GeAs<sub>2</sub>Se<sub>4</sub> (space group R-3m) / rev-vdW-DF2 / total magnetic moment per atom: 0.00 μB per atom
TiWB<sub>2</sub> (space group Amm2) / r2SCAN meta-GGA / total magnetic moment per atom: 0.00 μB per atom
KNbO<sub>3</sub> (space group Pm-3m) / r2SCAN meta-GGA / total magnetic moment per atom: 0.00 μB per atom
CaTa<sub>2</sub>Ru<sub>3</sub> (space group P4/mmm) / r2SCAN meta-GGA / total magnetic moment per atom: 0.00 μB per atom
GdPd2Si2 (space group I4/mmm) / r2SCAN meta-GGA / total magnetic moment per atom: 0.00 μB per atom
Y<sub>6</sub>CN<sub>2</sub> (space group C2/m) / r2SCAN+rVV10 / total magnetic moment per atom: 0.00 μB per atom
BaAl2GeS6 (space group P1) / r2SCAN meta-GGA / total magnetic moment per atom: 0.00 μB per atom
Cs<sub>2</sub>CeO<sub>3</sub> (space group Cmc2<sub>1</sub>) / HSE06 hybrid DFT / total magnetic moment per atom: 0.00 μB per atom
La3CuO6 (space group P2/m) / r2SCAN+U / total magnetic moment per atom: 0.00 μB per atom
Y<sub>4</sub>PtS<sub>2</sub> (space group Cmcm) / r2SCAN+rVV10 (remark: the magnetic order is undecided) / total magnetic moment per atom: 0.06 μB per atom
K<sub>3</sub>SbSeS<sub>3</sub> (space group Cmc2<sub>1</sub>) / r2SCAN meta-GGA / total magnetic moment per atom: 0.00 μB per atom
Li<sub>4</sub>Cr<sub>3</sub>Ti<sub>3</sub>V<sub>2</sub>O<sub>16</sub> (space group P1) / r2SCAN meta-GGA / total magnetic moment per atom: 0.00 μB per atom
As<sub>3</sub>Se<sub>4</sub> (space group R-3m) / r2SCAN+rVV10 / total magnetic moment per atom: 0.00 μB per atom
CuAuSn (space group I4/mmm) / r2SCAN meta-GGA / total magnetic moment per atom: 0.00 μB per atom
Zn2VO4 (space group P4122) / r2SCAN meta-GGA (remark: the magnetic order is undecided) / total magnetic moment per atom: 0.14 μB per atom
MoFeB (space group Pnma) / r2SCAN meta-GGA / total magnetic moment per atom: 0.00 μB per atom